First-principles data

Calculations on a neutral Sr vacancy in SrIn5 in P6/mmm (36-atom cell) with r2SCAN yield a mean outward relaxation of the nearest neighbours around the defect of -0.236 angstrom and a largest displacement of a host atom of 0.735 angstrom. Calculations on the (100) surface of Mg2TaN3 in Cmc21 (10.1 Å film) with PBEsol yield an electron affinity χ of 2.08 eV. With optB88-vdW, we obtain for a neutral Mo vacancy (15-fold site) in Mo9NiSi6 in C2 (32-atom cell) a density of states within about 0.4 eV of the Fermi energy of 0.648 states/eV per atom. Calculations on the (010) surface of La5Ag4 in C2/m (4.0 Å film) with vdW-DF-cx (remark: doubtful: it includes the strain energy of another functional's geometry) yield a surface energy γ of 1.18 J/m2. Calculations on NiCo₃SiGe in No. 31 with r2SCAN (remark: doubtful) yield a ΔE_f of -0.23 eV per atom. With r2SCAN, we obtain for a Fe₄Mo(001) slab in No. 139 (d_slab = 14.5 Å) a mean distance to the closest neighbouring atom of 2.485 angstrom, a geometric slab thickness excluding atomic radii of 13.31 angstrom and a smallest interatomic separation of 2.440 angstrom. With rMS-RPBEl, we obtain for a HfAu(001) slab in No. 129 (d_slab = 12.5 Å) a workfunction of 3.91 eV. Calculations on a sheet of CoBr2 in P-3m1 (2 layers) with r²SCAN+rVV10 yield a maximum spin magnetic moment on a single atom of 2.606 μ_B. Calculations on the (100) surface of Zr2AuC in Cmcm (6.5 Å film) with HSE06 yield a calculated energy gap of 0.00 eV. With r2SCAN, we obtain for a niobium substitutional on aluminum (Nb_Al) in Al₂Ru in No. 139 (sublattice concentration 1/18) (remark: doubtful: the moment doesn't fit the electron count, so bands are partly filled on this k-mesh) a total magnetic moment per cell of 1.482 μ_B and a maximum spin magnetic moment on a single atom of 0.402 μ_B. With rev-vdW-DF2, we obtain for a free-standing 2D crystal of Al₂Mg₂S₃Te₂ in No. 164 (thickness 1 layer) an electron affinity χ of 2.97 eV. Calculations on V substituting for Mo (site 2 of 2) in β-MgMoO4 in C2/m (1 in 4) with PBEsol yield a total magnetic moment per cell of 1 μ_B and a maximum spin magnetic moment on a single atom of 0.325 μ_B. Calculations on a ZrSc₅Sb₆(010) slab in No. 12 (d_slab = 12.3 Å) with PBEsol yield a workfunction of 4.06 eV. With OFR2, we obtain for a neutral Al vacancy (next to 8 Co) in Co3NiAl4 in P4/mmm (32-atom cell, from the pure elements) (remark: doubtful: it includes the strain energy of another functional's geometry) a ΔE_f of 3.47 eV. Calculations on a sodium substitutional on aluminum (Na_Al) (site 2 of 2) in D022 Al₃Nb (2.08% Na doping) with r²SCAN-L yield a density of states within about 0.4 eV of the Fermi energy of 0.238 states/eV per atom. Calculations on Sn₄ZnCu₃La₂ in No. 115 with r²SCAN-L yield a cell volume per atom of 22.0 Å³ per atom. Calculations on Cu₂Au₃ in No. 69 with r2SCAN yield a density ρ of 15.74 g/cm^3, a mean distance to the closest neighbouring atom of 2.679 angstrom and an average nearest-neighbor distance around Au (CN = 12) of 2.810 angstrom. Calculations on a TiHf₃P₄(112̄0) slab in No. 156 (d_slab = 3.6 Å) with HSE06 (remark: doubtful: it includes the strain energy of another functional's geometry) yield a surface energy γ of 1.33 J/m2. Calculations on the (10-10) surface of Rb2NaAs in P63/mmc (9.3 Å film) with r2SCAN yield a surface energy γ of 0.37 J/m2. Calculations on a phosphorus substitutional on sulfur (P_S) (next to 3 Sn) in Sn₃WS₄Se₄ in No. 160 (sublattice concentration 1/8) with r2SCAN yield a cell parameter a of 7.585 angstrom, a unit cell dimension c of 18.26 angstrom, an average bond length at the dopant site (3 nearest neighbors) of 2.596 angstrom and a change in cell volume per atom of 0.264 %. With PET-OMAD-S (machine-learned potential), we obtain for W₄TiHf₃As₈ in No. 8 a ΔE_f of -0.47 eV per atom. With WC, we obtain for a WV₈(101) slab in No. 139 (d_slab = 11.3 Å) a workfunction of 3.40 eV. With PBEsol, we obtain for an aluminum substitutional on germanium (Al_Ge) in Ni₂La₂GeAs in No. 187 (sublattice concentration 1/4) a density of states within about 0.4 eV of the Fermi energy of 0.736 states/eV per atom. With r2SCAN, we obtain for an In₂Ni₂Sr(001) slab in No. 12 (d_slab = 9.6 Å) a mean distance to the closest neighbouring atom of 2.588 angstrom, a geometric slab thickness excluding atomic radii of 8.764 angstrom and a smallest interatomic separation of 2.442 angstrom. With r2SCAN, we obtain for an AlFeCrW(110) slab in No. 216 (d_slab = 4.1 Å) a workfunction of 4.80 eV. Calculations on a copper substitutional on zinc (Cu_Zn) (site 3 of 5) in Zn₅Be₅S₈Te₂ in No. 8 (sublattice concentration 1/10) with r²SCAN+D4 yield a substitution energy of 1.02 eV. With HSE06, we obtain for a neutral missing magnesium atom (V_Mg) in In₂ZnLaMg in No. 119 (25-atom simulation cell) a density of states within about 0.4 eV of the Fermi energy of 0.360 states/eV per atom. Calculations on P substituting for Pb (site 1 of 2) in Pb3O4 in Pbam (1 in 12) with SCAN+rVV10 (remark: doubtful) yield a total magnetic moment per cell of 0.333 μ_B and a maximum spin magnetic moment on a single atom of 0.079 μ_B. Calculations on Al substituting for Pt in Ta5VPt2 in P-4m2 (1 in 8) with r2SCAN yield a density of states within about 0.4 eV of the Fermi energy of 0.788 states/eV per atom, a spin polarisation near the Fermi level of 9.77 %, a total magnetic moment per cell of 3.596 μ_B and a maximum spin magnetic moment on a single atom of 1.158 μ_B. Calculations on TaTi₃C in No. 12 with AM05 yield a density of states within about 0.4 eV of the Fermi energy of 0.975 states/eV per atom. With SevenNet-0+D3(BJ) (machine-learned potential), we obtain for Y₄Si₃GeO₁₄ in No. 4 an arithmetic mean of the Voigt and Reuss shear moduli of 59.51 GPa, a Young's modulus (Voigt–Reuss–Hill average) of 156.9 GPa, a highest zone-center phonon frequency of the computed cell of 985.1 cm⁻¹, a ΔH_mix relative to Y₂Ge₂O₇ (P43212) and Y₂Si₂O₇ (P43212) of 2.664 meV per atom, a Poisson's ratio (Voigt–Reuss–Hill average) of 0.319 and an isotropic aggregate V_P of 7.103 km s⁻¹. Calculations on a HfSrP₂(112̄0) slab in No. 160 (d_slab = 7.6 Å) with r2SCAN yield an electron affinity χ of 3.04 eV.